Computed values

[rVV10] ordered PdSe₀.₅S₁.₅ (Pc): shear modulus (VRH average) = 20.88 GPa, VRH Young's modulus = 54.02 GPa, Poisson's ratio (Hill) = 0.294
[PET-OMat-S (machine-learned potential)] CoRu3Ni2Ga6 (I4mm): shear modulus (VRH average) = 70.24 GPa, VRH Young's modulus = 185.5 GPa, highest Γ-point phonon frequency of the simulation cell = 251.1 1/cm, alloy formation enthalpy from the P4/mmm parent compounds Co₂NiGa₃ and Ru₂NiGa₃ = -0.865 meV per atom, Poisson's ratio (Hill) = 0.320, polycrystalline longitudinal sound velocity = 5.302 km/s
[PET-OMat-S (machine-learned potential)] Rb2LiCrI6 (P-3m1): shear modulus (VRH average) = 2.64 GPa, VRH Young's modulus = 7.09 GPa, C11 = 16.72 GPa, C12 = 5.43 GPa, C13 = 1.47 GPa, C33 = 18.48 GPa
[MACE-MPA-0 (machine-learned potential)] Fe1 Mn5 (Cmmm): shear modulus (VRH average) = 69.90 GPa, VRH Young's modulus = 181.9 GPa, Poisson's ratio (Hill) = 0.301, polycrystalline longitudinal sound velocity = 5.442 km/s, vt (polycrystal) = 2.904 km/s, Debye temperature from elastic constants = 433.8 K
[PET-OMat-S (machine-learned potential)] Cd4 Ni1 Pd2 (I4/mmm): shear modulus (VRH average) = 23.81 GPa, VRH Young's modulus = 65.40 GPa, highest Γ-point phonon frequency of the simulation cell = 181.2 1/cm, Poisson's ratio (Hill) = 0.373, polycrystalline longitudinal sound velocity = 3.485 km/s, vt (polycrystal) = 1.566 km/s
[DFT (PBEsol)] CsScGeBr6 (P312): shear modulus (VRH average) = 4.60 GPa, VRH Young's modulus = 12.40 GPa, C11 = 24.49 GPa, C12 = 13.92 GPa, C13 = 9.85 GPa
[PET-MAD-S 1.6+D3(BJ) (machine-learned potential)] ordered Ga₀.₇₅Al₀.₁₂₅In₀.₁₂₅Se₀.₅S₀.₅ (Cm): shear modulus (VRH average) = 20.22 GPa, VRH Young's modulus = 50.85 GPa, highest Γ-point phonon frequency of the simulation cell = 427.8 1/cm, alloy formation enthalpy from the P3m1 parent compounds Ga₃AlSe₂S₂ and Ga₃InSe₂S₂ = -5.445 meV per atom, Poisson's ratio (Hill) = 0.257
[EAM (force field)] Ni5 Ta1 (Cmmm): shear modulus (VRH average) = 89.14 GPa, VRH Young's modulus = 233.4 GPa, Poisson's ratio (Hill) = 0.309, polycrystalline longitudinal sound velocity = 5.330 km/s, vt (polycrystal) = 2.802 km/s, Debye temperature from elastic constants = 412.5 K
[r2SCAN+D3(BJ)] F6 Ge1 K1 Rb1 (P3m1): shear modulus (VRH average) = 18.47 GPa, VRH Young's modulus = 47.33 GPa, highest Γ-point phonon frequency of the simulation cell = 633.2 1/cm, alloy formation enthalpy from the P-3m1 parent compounds K₂GeF₆ and Rb₂GeF₆ = 4.953 meV per atom, Poisson's ratio (Hill) = 0.281, polycrystalline longitudinal sound velocity = 3.919 km/s
[MACE-MPA-0 (machine-learned potential)] NiPS (Pca21): shear modulus (VRH average) = 63.21 GPa, VRH Young's modulus = 159.7 GPa, Poisson's ratio (Hill) = 0.263, polycrystalline longitudinal sound velocity = 6.474 km/s, vt (polycrystal) = 3.670 km/s, Debye temperature from elastic constants = 499.9 K
[MACE-MPA-0 (machine-learned potential)] Au4 Ba1 La1 (P6/mmm): shear modulus (VRH average) = 12.85 GPa, VRH Young's modulus = 35.47 GPa, C11 = 83.71 GPa, C12 = 68.71 GPa, C13 = 27.76 GPa, C33 = 57.19 GPa
[vdW-DF-C09] rock-salt ZnO (Fm-3m) (remark: doubtful: the differences between the cells may be largely numerical noise or rounding): shear modulus (VRH average) = 60.93 GPa, VRH Young's modulus = 162.6 GPa, C11 = 266.4 GPa, C12 = 112.4 GPa, C44 = 52.07 GPa; vs lab value: ZnO (P63mc): Young's modulus 125 GPa (polycrystal, 298 K); ZnO (wurtzite, P63mc): shear modulus 45 GPa
[PET-OMat-S (machine-learned potential)] Ge1 Pt1 Rh1 (F-43m): shear modulus (VRH average) = 65.78 GPa, VRH Young's modulus = 175.5 GPa, C11 = 316.2 GPa, C12 = 105.9 GPa, C44 = 47.58 GPa, Poisson's ratio (Hill) = 0.334
[SevenNet-l3i5 (machine-learned potential)] As2 P10 Ru4 Y1 (P1): shear modulus (VRH average) = 46.77 GPa, VRH Young's modulus = 127.7 GPa, highest Γ-point phonon frequency of the simulation cell = 405.9 1/cm, alloy formation enthalpy from the Im-3 parent compounds YRu₄P₁₂ and YRu₄As₁₂ = 1.968 meV per atom, Poisson's ratio (Hill) = 0.365, polycrystalline longitudinal sound velocity = 6.147 km/s
[EAM (force field)] Cu5 Pt4 (I4/mmm): shear modulus (VRH average) = 47.12 GPa, VRH Young's modulus = 130.1 GPa, C11 = 270.2 GPa, C12 = 109.9 GPa, C13 = 162.8 GPa, C33 = 218.9 GPa
[DFT (PBEsol)] ordered Mg₀.₂₅Cd₀.₇₅S₀.₅Te₀.₅ (Cm): shear modulus (VRH average) = 15.21 GPa, VRH Young's modulus = 41.31 GPa, Poisson's ratio (Hill) = 0.358, polycrystalline longitudinal sound velocity = 3.726 km/s, vt (polycrystal) = 1.753 km/s